{"formula": "ordered Ga₀.₂₅Al₀.₇₅As₀.₅P₀.₂₅Sb₀.₂₅", "sg": "Pm, no. 6", "case": "-0.5% (001) biaxial strain", "xc": "PBEsol", "softest optical mode frequency at q = 0 (negative if unstable) [cm⁻¹]": 48.67}
{"formula": "Y₃TaS₇ (yttrium tantalum sulfide)", "sg": "Cmcm, no. 63", "xc": "r²SCAN", "softest optical mode frequency at q = 0 (negative if unstable) [cm⁻¹]": -103.5}
{"formula": "AgBr₃IK₃", "sg": "Cm, no. 8", "xc": "PBEsol", "softest optical mode frequency at q = 0 (negative if unstable) [cm⁻¹]": 31.82, "mean high-frequency relative permittivity": 3.117, "n_avg (long-wavelength limit, mean over directions)": 1.766}
{"formula": "intermetallic LaAgGa₂", "sg": "R-3m, no. 166", "xc": "PBEsol", "softest optical mode frequency at q = 0 (negative if unstable) [cm⁻¹]": 89.28}
{"formula": "ordered RbLiZn₀.₅Cd₀.₅Se₂", "sg": "C222, no. 21", "case": "at the lattice parameters of Rb₂Li₂MgZnSe₄", "xc": "r2SCAN+D3(BJ)-ATM", "softest optical mode frequency at q = 0 (negative if unstable) [cm⁻¹]": 59.97, "mean high-frequency relative permittivity": 4.683, "n_avg (long-wavelength limit, mean over directions)": 2.164}
{"formula": "arsenopyrite-type iridium pernitride", "case": "+1.5% strain along [100], no Poisson relaxation", "xc": "r²SCAN", "softest optical mode frequency at q = 0 (negative if unstable) [cm⁻¹]": 172.6}
{"formula": "RbScTe₂ (rubidium scandium telluride)", "sg": "P6₃/mmc, no. 194", "xc": "PET-MAD-S 1.6 (machine-learned potential)", "softest optical mode frequency at q = 0 (negative if unstable) [cm⁻¹]": 32.64, "κ_l,avg (300 K) [W m-1 K-1]": 2.883, "κ_L perpendicular to c at 300 K [W m-1 K-1]": 3.299, "lattice contribution to the c-axis thermal conductivity at 300 K [W m-1 K-1]": 2.051, "isotropic average of the lattice thermal conductivity tensor at 300 K in the absence of isotopic disorder [W m-1 K-1]": 2.920}
{"formula": "MgScSi₂ (magnesium scandium silicide)", "sg": "P4/mmm, no. 123", "xc": "MACE-MPA-0 (machine-learned potential)", "softest optical mode frequency at q = 0 (negative if unstable) [cm⁻¹]": 89.90}
{"formula": "Si5CGe4", "sg": "I-4m2", "case": "at 3 GPa", "xc": "r²SCAN", "softest optical mode frequency at q = 0 (negative if unstable) [cm⁻¹]": 82.04}
{"formula": "Au₂O₅Sc₂Se₂Sr₃", "sg": "I4/mmm, no. 139", "xc": "PBEsol", "softest optical mode frequency at q = 0 (negative if unstable) [cm⁻¹]": -66.49}
{"formula": "monoclinic indium niobate", "xc": "PET-MAD-S 1.6 (machine-learned potential)", "softest optical mode frequency at q = 0 (negative if unstable) [cm⁻¹]": 115.6}
{"formula": "intermetallic NbTaV", "sg": "Imma, no. 74", "case": "sheared by +3% between the [100] and [001] axes", "xc": "SevenNet-l3i5 (machine-learned potential)", "softest optical mode frequency at q = 0 (negative if unstable) [cm⁻¹]": 73.70}
{"formula": "Cl₄Cs₂I₂Te", "sg": "I4/m, no. 87", "xc": "r²SCAN", "softest optical mode frequency at q = 0 (negative if unstable) [cm⁻¹]": 13.96, "mean high-frequency relative permittivity": 3.793, "n_avg (long-wavelength limit, mean over directions)": 1.948, "n_e − n_o": 0.295}
{"formula": "KAuC₂ (potassium gold carbide)", "sg": "P4₂/mmc, no. 131", "case": "+1.2% (001) biaxial strain", "xc": "r²SCAN", "softest optical mode frequency at q = 0 (negative if unstable) [cm⁻¹]": 24.90, "mean high-frequency relative permittivity": 3.855, "n_avg (long-wavelength limit, mean over directions)": 1.964, "n_e − n_o": -0.324}
{"formula": "TaW3Mo4", "sg": "Pmmm", "case": "+1.5% biaxial strain in the (100) plane", "xc": "PBEsol", "softest optical mode frequency at q = 0 (negative if unstable) [cm⁻¹]": 97.37}
{"formula": "intermetallic MgPd₃Ni₂", "sg": "P-3m1, no. 164", "xc": "EAM (force field)", "softest optical mode frequency at q = 0 (negative if unstable) [cm⁻¹]": 42.38}
{"formula": "GeC", "sg": "Imm2", "xc": "r²SCAN", "softest optical mode frequency at q = 0 (negative if unstable) [cm⁻¹]": 173.4}
{"formula": "Pb₃S₂Se₄Sn₃", "sg": "P-3m1, no. 164", "case": "+0.75% uniaxial deformation along [1-100]", "xc": "PBEsol", "softest optical mode frequency at q = 0 (negative if unstable) [cm⁻¹]": 31.06}
{"formula": "ZrHf2SSe5", "sg": "P3m1", "xc": "HSE06+D3(BJ)", "softest optical mode frequency at q = 0 (negative if unstable) [cm⁻¹]": 23.59}
{"formula": "Ca₃Cu₂Zn₂P₄ (calcium copper zinc phosphide)", "sg": "P-3m1, no. 164", "case": "-4.5% strain along [0001], no Poisson relaxation", "xc": "r²SCAN", "softest optical mode frequency at q = 0 (negative if unstable) [cm⁻¹]": 64.61}
{"formula": "InGaSb2", "sg": "P-4m2", "xc": "r²SCAN", "softest optical mode frequency at q = 0 (negative if unstable) [cm⁻¹]": 38.07}
{"formula": "cubic perovskite calcium tin oxide", "sg": "Pm-3m, no. 221", "xc": "optB88-vdW", "remark": "doubtful: the result may have an error that comes from the set-up or the analysis", "softest optical mode frequency at q = 0 (negative if unstable) [cm⁻¹]": -95.13}
{"formula": "intermetallic Ti₃MoCu₂", "sg": "P-3m1, no. 164", "xc": "PBEsol", "softest optical mode frequency at q = 0 (negative if unstable) [cm⁻¹]": 90.79, "phonon-limited in-plane resistivity ρ_ab at 300 K [micro-ohm cm]": 39.75, "c-axis ρ_e-ph at 300 K [micro-ohm cm]": 41.10, "dimensionless electron–phonon coupling λ_el-ph": 0.501, "electronic mean free path at T = 300 K [nm]": 2.597}
{"formula": "C₄HfMoSi₂", "sg": "P3m1, no. 156", "xc": "r²SCAN", "softest optical mode frequency at q = 0 (negative if unstable) [cm⁻¹]": 40.59}